Simulation summary

At the HSE level, Ra2PdTeO6 (Fm-3m, cubic) shows a theoretical bandgap of 1.33 eV.
At the r²SCAN level, cubic ZnZrF6 shows a theoretical smallest valence-to-conduction band separation at the same k-point of 6.80 eV.
According to GGA-PBE, Be2SiO4 (I-42d, tetragonal) has a shear modulus of elasticity of 117 GPa and a modulus of elasticity of 291 GPa. Experiment gives Be2SiO4 (phenacite, R-3) a shear modulus of 98.9 GPa (single crystal, 298 K, isotropic average).
At the r²SCAN level, Li10Ti3Si2O15 (Cc) shows a volume per atom of 10.5 A^3/atom.